Computed values

Compound; Space group; System; Functional; Surface energy [J/m2]
TiMo2 (010); Fmmm, #69; d_slab = 6.9 Å; PET-OMAD-S (machine-learned potential); 2.59